DFT results

At the r2SCAN shifted to the HSE06 gap + SOC level, Bi3SCl7 in P3m1 shows an onset of direct absorption at 1 per μm of 2.88 eV, a computed onset above band gap of 0.27 eV, an onset of direct absorption at 10 per μm of 3.04 eV, a direct absorption at 589 nm of 0.00 per μm and an efficiency of an ideal solar cell 0.5 μm thick by direct absorption of 5.4 %.

At the r2SCAN meta-GGA level, NbFe2Pd9 in P4/mmm shows a bulk modulus of 192 GPa.